Co2ZnSi in Fm-3m, Sb substituting for Si, 1 in 8 | DFT-PBEsol (remark: doubtful: the average over energy may be far from the value at the Fermi level itself, and can even change the other way) | density of states within about 0.4 eV of the Fermi level 0.609 states/eV per atom
Mg3Ga in Pmmn, #59, tin substituting for gallium, 1 in 8 | DFT-r2SCAN | lattice constant a 4.836 Å | lattice constant b 6.097 Å | lattice constant c 5.549 Å | mean distance from the doped site to its 12 nearest neighbours 3.117 Å | change in volume per atom 1.664 %
Pt4Ni3Sn in I4/mmm, #139 | DFT-PBEsol | lattice constant a 3.896 Å | lattice constant c 14.62 Å | density 16.09 g/cm³ | mean distance to the nearest neighbour 2.627 Å | shortest distance between two atoms 2.589 Å
CsNbP2O8 in C2/m, #12, bromine substituting for oxygen (site 3 of 3), 1 in 24 | DFT-r2SCAN | net spin moment of the cell 1 μB | largest spin moment on one atom 0.500 μB
AuAg2 in I4/mmm, Cu substituting for Ag, 1 in 18 | DFT-r2SCAN | density of states within about 0.4 eV of the Fermi level 0.267 states/eV per atom
YAg8 in I4/mmm, #139, (101) facet, 7.6 Å film | r²SCAN+SOC | work function 4.0 eV
SrCaU2O8 in P2/m, #10 | DFT-PBEsol | static dielectric constant 20
HfPd2Cu in I4/mmm, #139, (100) facet, 3.9 Å film | DFT-r2SCAN | surface energy 2.1 J/m2